DFT results

## rhombohedral Al$_2$O$_3$ (0001)/trigonal CaMg$_2$Bi$_2$ (0001)
r2SCAN+rVV10 with HSE06 band edges results
VBO (Al$_2$O$_3$ relative to CaMg$_2$Bi$_2$): -5.27 eV
CBO (Al$_2$O$_3$ relative to CaMg$_2$Bi$_2$): 2.36 eV

## trigonal NiTe$_2$ (0001)/tetragonal LaCuOS (001) interface
r2SCAN+rVV10 with HSE06 band edges results
remark: this method failed a lab check: a barrier's change between two metals on one substrate
electron injection barrier: 2.23 eV
hole injection barrier: 0.625 eV

## SrTiO3/CaHfO3 on SrTiO3(001)
a dielectric-dependent hybrid + SOC results
VBO (SrTiO$_3$ relative to CaHfO$_3$): 0.673 eV
calculated band gap E$_g$ of SrTiO$_3$: 3.45 eV
calculated band gap E$_g$ of CaHfO$_3$: 6.71 eV

## orthorhombic NiGe (011)/orthorhombic AlInN$_2$ (110) [wurtzite (10-10)]
r2SCAN+rVV10 results
remark: this method failed a lab check: work of separation
W$_{sep}$: 2.29 J m-2

## rhombohedral KPrS$_2$ (0001)/tetragonal Ag$_4$SiO$_4$ (101)
r2SCAN+rVV10 results
W$_{sep}$: 1.10 J m-2
shortest interatomic distance across the interface: 2.41 angstrom
interface dipole barrier: -3.29 eV

## I4/mcm Zr2Si(101) on Pnma Cr3C2(001)
r2SCAN+rVV10 results
W$_{sep}$: 4.02 J m-2
shortest interatomic distance across the interface: 2.27 angstrom
contact potential difference Φ(Zr$_2$Si) − Φ(Cr$_3$C$_2$): -1.41 eV

## tetragonal SnO (001)/cubic BaSe (100)
r2SCAN+rVV10 with HSE06 band edges results
VBO (SnO relative to BaSe): 0.667 eV
CBO (SnO relative to BaSe): -1.76 eV

## Mo0.5W0.5Se2 on MoSeS
HSE06 with r2SCAN's spin-orbit shift results
calculated band gap E$_g$ of MoSeS: 1.94 eV
calculated band gap E$_g$ of Mo$_{0.5}$W$_{0.5}$Se$_2$: 1.76 eV